Simulation summary

formula  symmetry  case  functional  remark  scandium 2p core-electron binding energy minus its value at the same site in the defect-free lattice [eV]  Sc 2p BE shift referenced to the mean over Sc sites in the pristine host [eV]  initial-state contribution to the Sc 2p core-level shift relative to the same site in the perfect crystal [eV]  ΔE<sub>B</sub>(Sc 2p) due to final-state effects (vs. the same site in the pristine host) [eV]
cubic Sc<sub>2</sub>O<sub>3</sub>  Ia-3, #206  hydrogen at an interstitial site next to oxygen-site fluorine (H<sub>i</sub>–F<sub>O</sub>), charge 0, atom: Sc with 1 H at 1.97 Å, 5 O at 2.05 to 2.20 Å and 1 F at 2.47 Å, 2.0 Å from the defect  r2SCAN ΔSCF  such values missed their lab check, which had only other elements  -0.27  -0.30  -0.06  -0.21